First-principles data

AlGaN$_2$(0001) contacted by NbN / r²SCAN / interface energy: 0.35 J/m^2
O7 Si2 Ti1 Y1 in C2 / r2SCAN+U / root-mean-square displacement of Y along one axis at 298 K: 0.071 Å / root-mean-square displacement of Ti along one axis at 298 K: 0.065 Å / root-mean-square displacement of Si along one axis at 298 K: 0.061 Å / root-mean-square displacement of O along one axis at 298 K: 0.083 Å
PdAu2Zn6 in Immm / r²SCAN / Au-site V$_{zz}$: 14.5 ×10²¹ V/m² / Au-site field-gradient asymmetry parameter: 0.17
orthorhombic KH$_2$PO$_4$ / r²SCAN / √⟨u_a²⟩ of K at 298 K: 0.145 Å / √⟨u_b²⟩ of K at 298 K: 0.144 Å / r.m.s. amplitude of thermal vibration of K along the c-axis at T = 298 K: 0.123 Å / √⟨u_a²⟩ of H at 298 K: 0.157 Å / √⟨u_b²⟩ of H at 298 K: 0.155 Å / r.m.s. amplitude of thermal vibration of H along the c-axis at T = 298 K: 0.168 Å
Co1 Zr4 in I4/m / r2SCAN with spin–orbit coupling / magnetocrystalline anisotropy coefficient: 0.061 MJ/m³ / anisotropy energy E$_{ani}$: 0.039 meV per magnetic atom
Cr1 Mo1 O4 in Cmmm / r2SCAN+U / Curie temperature (Tc): 178 K / paramagnetic Curie–Weiss temperature: 159 K / magnon stiffness constant D: 91 meV Å² / exchange stiffness: 2.3 pJ/m
Ga4 Ir2 Sc1 in R$\bar{3}$m / r²SCAN / Ir-site V$_{zz}$: 10.3 ×10²¹ V/m² / Ir-site field-gradient asymmetry parameter: 0.00
Ba2 Hg1 Pu1 S5 in Cc / r2SCAN+rVV10 / avg. Bader vol. (Ba): 26.1 Å^3 / avg. Bader vol. (Hg): 23.8 Å^3 / avg. Bader vol. (Pu): 19.1 Å^3 / avg. Bader vol. (S): 28.7 Å^3
Bi1 F6 Fr2 in P$\bar{3}$m1 / r²SCAN / hull distance: 12 meV per atom / ρ: 6.57 g/cm³ / formation energy with SOC: -2.556 eV per atom
CaAuP in P63/mmc / HSE06 with spin–orbit coupling / thermoelectric power of the undoped crystal parallel to the a axis at room temperature: -94 μV K⁻¹ / thermoelectric power of the undoped crystal parallel to the a axis at 600 K: -68 μV K⁻¹ / thermoelectric power of the undoped crystal parallel to the a axis at 900 K: -22 μV K⁻¹ / undoped c-axis Seebeck coefficient at room temperature: 31 μV K⁻¹ / undoped c-axis Seebeck coefficient at 600 K: -170 μV K⁻¹ / undoped c-axis Seebeck coefficient at 900 K: -203 μV K⁻¹
InAlP (In content 43.75%)–GaAsP (P content 37.5%) heterointerface grown on GaAs(001) / HSE06 with spin–orbit coupling / E$_c$(second layer) - E$_c$(first layer): 0.040 eV
B4 Mg1 Mn1 in Cmmm / r²SCAN / Néel point: 315 K / mean-field estimate of the ordering temperature: 560 K / paramagnetic Curie–Weiss temperature: -124 K / width of the magnon spectrum: 175 meV / slowest spin-wave velocity v$_{sw}$: 40 km/s
amorphous Ca$_2$Nb$_2$O$_7$/Si interface / r²SCAN (remark: a learned potential made the glass; this method failed its lab check) / insulator density: 3.758 g/cm³ / ε$_{inf}$ (insulator): 3.582
Ga5 Pt2 Sr5 in C2/m / r²SCAN / Pt-site V$_{zz}$: 23.3 ×10²¹ V/m² / Pt-site field-gradient asymmetry parameter: 0.55
Ba1 Ge4 O9 in P321, barium self-interstitial (Ba$_\text{i}$) / r2SCAN with HSE06 band edges / N$_{unpaired}$ (q = +2): 0.00 / N$_{unpaired}$ (q = +1): 1 / N$_{unpaired}$ (q = 0): 0.00
Bi3InO6 in R-3, In on Bi's site, in the growth that favours it most / r2SCAN with HSE06 band edges (remark: further charges may be stable) / defect formation energy at the valence band maximum (q = 0): 0.50 eV
MgRhPd14 in Amm2 / r2SCAN with spin–orbit coupling / Rh orbital magnetic moment (spin quantization axis along b): 0.101 μ_B / Rh orbital magnetic moment (spin quantization axis along a): 0.098 μ_B
CrCoAs in Pnma / r2SCAN with spin–orbit coupling / magnetocrystalline anisotropy coefficient: 0.20 MJ/m³ / anisotropy energy E$_{ani}$: 0.025 meV per magnetic atom / magnetocrystalline anisotropy field μ₀H_A: 1.7 T / dimensionless magnetic hardness (κ): 1.72 / upper bound on (BH)_max: 17 kJ/m³
Br3 Cu2 F1 in C2/m / r2SCAN+U+rVV10 / paramagnetic Curie–Weiss temperature: -122 K
Cu2 Ga1 In1 Se2 Te2 in C2 / r2SCAN+rVV10 / √⟨u_a²⟩ of Ga at 298 K: 0.112 Å / √⟨u_b²⟩ of Ga at 298 K: 0.107 Å / r.m.s. amplitude of thermal vibration of Ga along the c-axis at T = 298 K: 0.110 Å / √⟨u_a²⟩ of Te at 298 K: 0.104 Å / √⟨u_b²⟩ of Te at 298 K: 0.105 Å / r.m.s. amplitude of thermal vibration of Te along the c-axis at T = 298 K: 0.106 Å
Ag1 La2 O1 P2 in C2/m, oxygen-site fluorine (F$_\text{O}$), defect formation energy minimized over growth conditions / r2SCAN with HSE06 band edges (remark: further charges may be stable) / formation energy for E$_F$ in the middle of the band gap: 0.52 eV
B2 Ca1 Ir2 in Fddd / r²SCAN / Ir-site V$_{zz}$: 33.9 ×10²¹ V/m² / Ir-site field-gradient asymmetry parameter: 0.09
Ca1 Ir2 O6 in P$\bar{3}$1m / r²SCAN / paramagnetic Curie–Weiss temperature: 184 K / width of the magnon spectrum: 264 meV / maximum spin wave speed c$_{max}$: 33 km/s
film of CaZn$_2$P$_2$(0001) on Si(111) / r2SCAN+rVV10 / work of separation: 1.45 J/m^2 / interface dipole (ID): -0.58 eV